Simulation summary

| Formula | Space group | System | Method | Remark | Defect formation energy [eV] |
|---|---|---|---|---|---|
| Hf3ZrO8 | I-42m | neutral Zr-on-Hf antisite (site 1 of 2), 24-atom cell, from the pure elements | MACE-MPA-0 (machine-learned potential) | - | 0.60 |
| rhombohedral silicon | R$\bar{3}$m | neutral interstitial O (O$_{i}$), -2% biaxial (111) strain, 32-atom supercell, elemental reference states | DFT (LDA) | - | -2.80 |
| cubic InNb$_{6}$Sn | Pm$\bar{3}$ | neutral Sn on the In site (Sn$_{In}$), 32-atom cell, μ$_{i}$ = μ$_{i}$(pure element) | DFT-PBE | doubtful: it includes the strain energy of another functional's geometry | -0.75 |
| orthorhombic HfSi$_{2}$Zr | Pmn2$_{1}$ | neutral vacancy on the Hf sublattice (V$_{Hf}$), 32-atom cell, μ$_{i}$ = μ$_{i}$(pure element) | DFT-PBEsol | - | 3.84 |
| MgCd2ZnO4 | Pm | neutral O vacancy (next to 3 Cd and 1 Mg), 32-atom cell, from the pure elements | DFT-PBEsol | - | 2.82 |
| trigonal CdMg$_{3}$O$_{6}$Zn$_{2}$ | P3m1 | neutral Cd on the Zn site (Cd$_{Zn}$) (site 1 of 2), 36-atom cell, μ$_{i}$ = μ$_{i}$(pure element) | DFT-r2SCAN | - | 1.12 |
| PbGeO4 | Cmmm | neutral O vacancy (3-fold site), 24-atom cell, from the pure elements | PW91 | doubtful: it includes the strain energy of another functional's geometry | 1.77 |
| TiPtSi | Pnma | neutral Ti-on-Pt antisite, 24-atom cell, from the pure elements | DFT-PBE | - | 1.30 |